TeZn in P6₄22, No. 181, +0.75% isotropic strain within the (0001) plane | bond-order (force field) (remark: doubtful: it relaxed to a cell whose proportions differ from the given one's by over 8%) | lowest zone-centre optic mode frequency (negative when imaginary) 38.07 cm-1